DFT results

Crystal, Space group, Case, Theory, Remark, Result
Cd2HgSSe2, Cmc2_1, -, DFT-r2SCAN, -, directional harmonic mean hole mass ⟨1/mh*⟩⁻¹ 0.234 mₑ
Ag2GeS2Se, Cmc2_1, -, DFT-PBEsol, doubtful, directional harmonic mean hole mass ⟨1/mh*⟩⁻¹ 0.723 mₑ
BaSiTe3, P-1, -, SCAN+rVV10, doubtful, directional harmonic mean hole mass ⟨1/mh*⟩⁻¹ 1.035 mₑ
BaTlSb, P6_3mc, -, DFT-PBEsol, -, directional harmonic mean hole mass ⟨1/mh*⟩⁻¹ 0.422 mₑ; isotropic shear modulus μ (Hill approximation) 16.37 GPa; Young's modulus E in the Hill approximation 41.68 GPa; elastic stiffness constant C11 45.84 GPa; elastic stiffness constant C12 18.26 GPa
Ag2CdO4, I4_1/a, -, DFT-PBEsol, doubtful, directional harmonic mean hole mass ⟨1/mh*⟩⁻¹ 1.862 mₑ
CaS2C2O6F6, R-3, "nanosheet, 2L", rVV10, doubtful, directional harmonic mean hole mass ⟨1/mh*⟩⁻¹ 3.516 mₑ
Li2SrCaMg2Si2N6, C2, -, r2SCAN-L, -, directional harmonic mean hole mass ⟨1/mh*⟩⁻¹ 1.540 mₑ
Ba2Pb2Hf3ZrO12, P-4m2, -, SCAN, doubtful, directional harmonic mean hole mass ⟨1/mh*⟩⁻¹ 1.585 mₑ
MgHg2Zn2Te5, Imm2, -, DFT-r2SCAN, -, directional harmonic mean hole mass ⟨1/mh*⟩⁻¹ 0.200 mₑ
HgVO3, P-1, -, rVV10, doubtful, directional harmonic mean hole mass ⟨1/mh*⟩⁻¹ 0.950 mₑ
Cd4ZnS3Se2, Cm, -, DFT (LDA), -, directional harmonic mean hole mass ⟨1/mh*⟩⁻¹ 0.181 mₑ
Al4SeS5, Cm, -, DFT (LDA), -, "directional harmonic mean hole mass ⟨1/mh*⟩⁻¹ 0.726 mₑ; E_mix (ref. Al2S3 and Al2Se3, both Cmc21) 11.17 meV atom⁻¹"
Hf3S2Se2Te2, C2, "nanosheet, thickness 1 layer", r2SCAN+D3(BJ), -, directional harmonic mean hole mass ⟨1/mh*⟩⁻¹ 0.211 mₑ
Sr2P2O7, C2/m, -, DFT-r2SCAN, doubtful, directional harmonic mean hole mass ⟨1/mh*⟩⁻¹ 2.751 mₑ
K2YO6I, Fm-3m, -, r2SCAN+D3(BJ), doubtful, directional harmonic mean hole mass ⟨1/mh*⟩⁻¹ 1.809 mₑ
CsPdBr3, C2/c, -, N12, doubtful, directional harmonic mean hole mass ⟨1/mh*⟩⁻¹ 3.595 mₑ
In2Al3P3Sb2, R3m, -, DFT-HSE06, doubtful: the gap is so narrow that the bands may be inverted, directional harmonic mean hole mass ⟨1/mh*⟩⁻¹ 0.210 mₑ
KHBr2, P6_3/mmc, -, DFT-PBEsol, -, directional harmonic mean hole mass ⟨1/mh*⟩⁻¹ 1.482 mₑ; isotropic shear modulus μ (Hill approximation) 1.79 GPa; Young's modulus E in the Hill approximation 5.07 GPa; elastic stiffness constant C11 11.55 GPa; elastic stiffness constant C12 7.69 GPa
La2Ti2O7, C2/m, -, r2SCAN+rVV10, doubtful, directional harmonic mean hole mass ⟨1/mh*⟩⁻¹ 1.560 mₑ
Pb2Cd6Se4TeS3, Fmm2, -, DFT-r2SCAN, doubtful, directional harmonic mean hole mass ⟨1/mh*⟩⁻¹ 1.416 mₑ
In3Al2P3Sb2, Imm2, -, DFT-r2SCAN, -, directional harmonic mean hole mass ⟨1/mh*⟩⁻¹ 0.203 mₑ
Rb2MgCdF6, Fm-3m, -, BEEF-vdW, doubtful, directional harmonic mean hole mass ⟨1/mh*⟩⁻¹ 2.764 mₑ
K3AgAu2As2, C2/m, -, DFT-r2SCAN, -, "directional harmonic mean hole mass ⟨1/mh*⟩⁻¹ 0.421 mₑ; isotropic shear modulus μ (Hill approximation) 11.05 GPa; Young's modulus E in the Hill approximation 29.09 GPa; E_mix (ref. K3Au3As2 and K3Ag3As2, both R-3m) -8.911 meV atom⁻¹; polycrystalline Poisson's ratio ν (Hill average) 0.316; speed of sound (longitudinal, polycrystalline) 2.667 km/s"
KGaH2, Cmcm, -, DFT-r2SCAN, doubtful, directional harmonic mean hole mass ⟨1/mh*⟩⁻¹ 0.299 mₑ